When PtNiGeSi (space group Pmn21) (+1.6% (100) biaxial strain) is calculated with SCAN, the calculated band gap is 0.00 eV.
When ordered Mg0.5Zn0.5Br2 (space group P2/m) is calculated with rev-vdW-DF2, the volume is 26.0 Å³/atom.
When Hf2CSi (space group R-3m) (-1% biaxial strain in the (0001) plane) is calculated with SevenNet-0 (machine-learned potential), the energy relative to the unstrained cell is 2.209 meV/atom and the mean in-plane stress, positive in tension is -2.257 GPa.
When SbB3N4 (space group P-6m2) (on the lattice of AlB3N4) is calculated with r²SCAN, the density of states within about 0.2 eV of the Fermi level is 0.105 states/eV per atom.
When a sheet of MoS2 (+1.2% in-plane biaxial strain) is calculated with WC, the electron affinity is 4.40 eV.
When double perovskite Ba2MgOsO6 (pressurized to 3 GPa) is calculated with r²SCAN, the density of states within about 0.2 eV of the Fermi level is 0.407 states/eV per atom, the spin polarisation near the Fermi level is 99.92 % and the largest spin moment on one atom is 0.876 μB.
When ordered HgS0.25Se0.25Te0.5 (space group P-42m) (lattice fixed to that of Cd4SSeTe2) is calculated with r²SCAN, the mean distance to the nearest neighbour is 2.662 Å and the mean distance from the Hg site to its 4 nearest neighbours is 2.723 Å.
We ran WC on ordered CoGe0.25Si0.75 (space group P21) (lattice fixed to that of Pt4GeSi3) and found that its density of states within about 0.4 eV of the Fermi level is 1.022 states/eV per atom.